crystal, case, functional, remark, result
amorphous indium zinc oxide with an atomic In:Zn ratio of 2:1, "In atom (bonded to 6 O; 3.92 Å from the defect) at an O vacancy holding one H (charge +1; as H on metal; the missing O was bonded to 3 In and 1 Zn; nearest metals In at 2.1 Å, Zn at 2.4 Å, In at 2.6 Å, In at 2.7 Å and In at 3.0 Å)", DFT-r2SCAN, "such values missed their lab check, which had only other elements; a learned potential made the glass; includes a lasting rearrangement of the glass", quadrupole coupling constant C_Q of ¹¹⁵In -152 MHz; η_Q 0.66
amorphous indium gallium zinc oxide with an atomic ratio of In:Ga:Zn = 3:2:1, "In atom (bonded to 6 O; 3.80 Å from the defect) at an O vacancy holding one H (charge +1; as H on metal; the missing O was bonded to 1 In, 1 Ga and 1 Zn; nearest metals Ga at 1.7 Å, In at 2.0 Å, Zn at 3.2 Å, Ga at 3.2 Å and In at 3.7 Å)", HSE06 on r2SCAN geometries, "such values missed their lab check, which had only other elements; a learned potential made the glass; includes a lasting rearrangement of the glass", quadrupole coupling constant C_Q of ¹¹⁵In 119 MHz
amorphous indium gallium zinc oxide with an atomic ratio of In:Ga:Zn = 3:1:1, "In atom (with a share of the trapped electrons; neighbours O at 2.11, 2.17, 2.40 and 2.42 Å; nearest metal Zn at 2.57 Å; 2.39 Å from the defect) at an O vacancy holding one H (charge -1; as H on metal; the missing O was bonded to 2 In and 2 Zn; nearest metals Zn at 1.7 Å, Zn at 1.9 Å, In at 2.4 Å, Zn at 2.5 Å and Ga at 3.2 Å)", HSE06 on r2SCAN geometries, "such values missed their lab check, which had only other elements; a learned potential made the glass; it may ionize in a larger cell; metals trap two of the electrons, and in HSE06 such forms are almost never as stable as charge +1; includes a lasting rearrangement of the glass; the sign means little, as η is near 1", quadrupole coupling constant C_Q of ¹¹⁵In 368 MHz; η_Q 0.97
amorphous indium zinc oxide with an atomic In:Zn ratio of 1:1, "In atom (bonded to 6 O; 2.92 Å from the defect) at interstitial H (charge +1; as a hydroxyl; nearest metals Zn at 2.2 Å, In at 2.6 Å, In at 2.7 Å, In at 2.7 Å and In at 2.9 Å)", DFT-r2SCAN, "such values missed their lab check, which had only other elements; a learned potential made the glass", quadrupole coupling constant C_Q of ¹¹⁵In 184 MHz; η_Q 0.47